DFT results

## CoCrO3 [R-3], temperature: 300
Boltzmann equation in r²SCAN results
remark: without scattering by spins
mean lattice thermal conductivity at 300 K by the Boltzmann equation in r2SCAN: 59.46 W/(m K)
lattice thermal conductivity in r2SCAN at 300 K in the worst direction: 56.0 W/(m K)
ratio of the best direction's lattice thermal conductivity to the worst's at 300 K by the Boltzmann equation in r2SCAN: 1.18

## Mg2CdSeS2 [Cmc21]
Boltzmann equation in r²SCAN+rVV10 results
share of the lattice thermal conductivity that is tunnelling between modes at 300 K by the Boltzmann equation in r2SCAN: 2.21 %
ratio of the best direction's lattice thermal conductivity to the worst's at 300 K by the Boltzmann equation in r2SCAN: 1.34
lattice thermal conductivity in r2SCAN with dispersion forces at 300 K in the worst direction: 5.50 W/(m K)
mean width of the phonons, as a share of their frequency, at 300 K by the Boltzmann equation in r2SCAN: 1.21 %
mean lattice thermal conductivity at 300 K by the Boltzmann equation in r2SCAN: 6.43 W/(m K)

## BaZr4(PO4)6 [R-3]
HSE06 results
calculated band gap: 6.43 eV

## NiMgO$_{2}$ [P4/mmm], temperature: 300
Boltzmann equation in r²SCAN+U results
mean width of the phonons, as a share of their frequency, at 300 K by the Boltzmann equation in r2SCAN+U: 1.00 %
share of the lattice thermal conductivity that is tunnelling between modes at 300 K by the Boltzmann equation in r2SCAN+U: 1.00 %

## SnZnCu$_{4}$ [F-43m]
r2SCAN results
net moment: 0.00 μB per atom

## NaLiCa4Sb2O2 [P-4m2]
HSE06 with spin-orbit coupling where it matters, over all directions results
mean electron mass: 0.35 electron masses

## CaCo4Sn2Sb10 [P1]
r²SCAN+rVV10 results
energy of formation: -0.24 eV per atom

## Nb$_{4}$InO$_{5}$F [P4/mmm]
r²SCAN, from the Fermi surface results
mean plasma frequency: 2.54 eV

## Sb2Se [P-3m1]
r²SCAN+D4, with independent particles results
film's extinction coefficient k at 193 nm: 1.58
film's refractive index n at 193 nm: 0.82

## orthorhombic calcium metagermanate perovskite
Boltzmann equation in r²SCAN results
share of the lattice thermal conductivity that is tunnelling between modes at 300 K by the Boltzmann equation in r2SCAN: 9.28 %
ratio of the best direction's lattice thermal conductivity to the worst's at 300 K by the Boltzmann equation in r2SCAN: 1.11
lattice thermal conductivity in r2SCAN at 300 K in the worst direction: 8.40 W/(m K)
mean width of the phonons, as a share of their frequency, at 300 K by the Boltzmann equation in r2SCAN: 2.06 %
mean lattice thermal conductivity at 300 K by the Boltzmann equation in r2SCAN: 8.84 W/(m K)

## ordered InGe$_{0.5}$Si$_{0.5}$Se [R3m]
HSE06+D3 results
calculated band gap: 1.14 eV

## MgSi$_{10}$C$_{10}$ [R3m]
PBEsol results
volume: 10.6 Å³ per atom

## RuTeSe [Pca2$_{1}$]
optB86b-vdW results
volume: 20.0 Å³ per atom

## ZnNiErSi$_{2}$ [Cmmm], (061) surface plane, spin-unpolarized
r2SCAN results
surface energy: 1.23 J/m²

## Ge$_{31}$Si [P-42m]
r2SCAN results
bulk modulus: 72 GPa

## IrRh$_{3}$Sc$_{4}$ [P4/mmm]
r2SCAN results
volume: 16.5 Å³ per atom